Computed values

Within r²SCANh, triclinic Ag$_8$InAs$_7$Se$_{16}$ (space group P$\bar{1}$) (non-spin-polarized) is found to have an energy of formation of -0.15 eV/atom. monoclinic Au$_5$ZnGa (space group Cm) was studied in DFT-r2SCAN, where its energy of formation equals -0.11 eV/atom. KLiZnS2 (space group I-4m2) was studied in DFT-r2SCAN, where its energy of formation equals -1.32 eV/atom. Within DFT-r2SCAN, monoclinic Sr$_4$Cu$_2$O$_7$ (space group C2/m) is found to have an energy of formation of -2.16 eV/atom. rutile (titania) was studied in r²SCANh, where its energy of formation equals -3.35 eV/atom. As measured, TiO2 (P42/mnm) has a formation enthalpy of -3.262 eV/atom (rutile). hexagonal Er$_3$CuAl$_3$Ge$_2$ (space group P$\bar{6}$2m) was studied in DFT-PBEsol, where its energy of formation equals -0.70 eV/atom. Mg2Ag6Ga (space group P42/mnm) was studied in r²SCAN+rVV10, where its energy of formation equals -0.11 eV/atom. TiPt5Ga (space group P4/mmm) was studied in DFT-r2SCAN, where its energy of formation equals -0.80 eV/atom. monoclinic AgGeSiP$_3$ (space group Cm) was studied in DFT-r2SCAN, where its energy of formation equals -0.08 eV/atom. KWN2 (space group I-42d) was studied in DFT-r2SCAN, where its energy of formation equals -0.54 eV/atom. Within DFT-r2SCAN, monoclinic SrPd$_3$Bi$_2$ (space group C2/m) is found to have an energy of formation of -0.55 eV/atom. cubic CdZn$_7$Se$_8$ (space group F$\bar{4}$3m) was studied in r²SCAN+rVV10, where its energy of formation equals -0.80 eV/atom.